Simulation summary

Crystal  Symmetry  System  Method  Remark  Result
Nb3S4  P63/m  Pd substituting for Nb, 1 in 12  hybrid DFT (HSE06)  doubtful: it includes the strain energy of another functional's geometry  substitution energy 2.52 eV
YInSe3  R3c  (11-20) surface, 14.1 Å film  vdW-DF-C09  -  electron affinity 4.77 eV